Relaxed structures from a DFT study of cleavage through a sheet of O on N sites in the (100) plane of TiN (Fm-3m); 2.79 O per nm² or 1 per 4 primitive cells of the plane, neutral cell, cut between atomic planes 2.12 Å apart, with Ti and N outermost on both sides

They can include metastable forms, forms that only their symmetry keeps from distorting, and reference structures, such as a clean host or a free molecule. Many lattices were held, and may come from another functional. Learned potentials proposed many of the starting structures, and made any amorphous part.

A slab (23 N, 1 O and 24 Ti atoms), relaxed in r2SCAN with the first 16 atoms held:
48
Lattice="5.9841 0 0 0 5.9841 0 0 0 23.1" pbc="T T F"
Ti 0.001 0 10.481
Ti 2.993 0 10.481
N 1.497 1.496 10.481
N 4.489 1.496 10.481
Ti 0.001 2.992 10.481
Ti 2.993 2.992 10.481
N 1.497 4.488 10.481
N 4.489 4.488 10.481
N 0.001 0 12.597
N 2.993 0 12.597
Ti 1.497 1.496 12.597
Ti 4.489 1.496 12.597
N 0.001 2.992 12.597
N 2.993 2.992 12.597
Ti 1.497 4.488 12.597
Ti 4.489 4.488 12.597
N 1.496 1.496 6.205
N 4.489 1.496 6.205
N 1.496 4.487 6.205
N 4.489 4.487 6.205
Ti 0.001 0 6.379
Ti 2.993 0 6.38
Ti 0.001 2.992 6.378
Ti 2.993 2.992 6.379
N 0.001 0 8.359
N 2.993 0 8.362
Ti 1.499 1.493 8.389
Ti 4.486 1.493 8.389
N 0.001 2.992 8.357
N 2.993 2.992 8.359
Ti 1.499 4.49 8.389
Ti 4.486 4.49 8.389
Ti 0.001 2.992 14.65
Ti 0.001 0 14.691
Ti 2.993 0 14.677
N 1.494 1.498 14.718
N 4.491 1.498 14.718
Ti 2.993 2.992 14.691
N 1.494 4.485 14.718
N 4.491 4.485 14.718
Ti 1.551 1.441 16.691
Ti 4.435 1.441 16.691
Ti 1.551 4.542 16.691
Ti 4.435 4.542 16.691
N 0.001 0 16.903
N 2.993 0 16.883
O 0.001 2.992 16.863
N 2.993 2.992 16.903

A periodic cell of the crystal with a sheet of the guest (Ti24N23O), relaxed in r2SCAN:
{"group": "P4/mmm", "cell": {"a": 5.984, "c": 12.737}, "sites": [["N", "1d", 0.5, 0.5, 0.5], ["N", "2e", 0, 0.5, 0.5], ["N", "2g", 0, 0, 0.165], ["N", "2h", 0.5, 0.5, 0.1658], ["N", "4i", 0, 0.5, 0.1667], ["N", "4j", 0.2509, 0.2509, 0], ["N", "8r", 0.2485, 0.2485, 0.334], ["O", "1b", 0, 0, 0.5], ["Ti", "1a", 0, 0, 0], ["Ti", "1c", 0.5, 0.5, 0], ["Ti", "2f", 0, 0.5, 0], ["Ti", "2g", 0, 0, 0.325], ["Ti", "2h", 0.5, 0.5, 0.3328], ["Ti", "4i", 0, 0.5, 0.334], ["Ti", "4k", 0.2611, 0.2611, 0.5], ["Ti", "8r", 0.2497, 0.2497, 0.1671]]}
